r2SCAN+rVV10 run on GaN(10-10), with one F on each top Ga and one H on each top N, surface Ga atom (bonded to 3 N, and to O of the adsorbate; 1.6 Å below the adsorbate-free surface's top heavy atom) beside reacted MoO2Cl2 (turned into Cl2FMoO2 (with F from the slab, on F and Ga)), 1.01 nm⁻² coverage (remark: other products may be lower) finished: d_min(Ga–N) = 1.93 angstrom, distance from Ga to its farthest bonded N neighbor = 1.94 angstrom, substrate–adsorbate bond distance d(Ga–O) = 1.83 angstrom